Task: estimate the r2SCAN result for CoSc₆Te₂ (space group P6̄2m).
Answer: volume per atom 21.7 Å3/atom

Task: estimate the optB86b-vdW result for TlSe-type GaInTe₂.
Answer: density 6.14 g/cc, decomposition energy (negative if stable) 14 meV atom⁻¹ and density of states at the Fermi energy 0.09 per eV per atom

Task: estimate the r2SCAN result for Sc2In2S (space group R-3m).
Answer: shear modulus G 27 GPa and Young's modulus (Y) 71 GPa

Q: What does r2SCAN give for Mg2MnFe3 (space group P63/mmc)?
A: The bulk modulus is 83 GPa.

Task: estimate the r2SCAN result for FeMn₂ (space group I4/mmm).
Answer: ΔE_f 0.05 eV/atom

Task: estimate the r2SCAN+U result for V₂HoCaO₆ (space group Pc).
Answer: volume per atom 10.9 Å3/atom

Task: estimate the r2SCAN result for AlRu₂Ca₂ (space group Immm).
Answer: density 4.92 g/cc, decomposition energy (negative if stable) 89 meV atom⁻¹, cohesive energy per atom 4.27 eV/atom and density of states at the Fermi energy 0.42 per eV per atom

Q: What does r2SCAN+U give for WLuO₄ (space group P1̄)?
A: The calculated direct gap E_g^dir is 1.59 eV.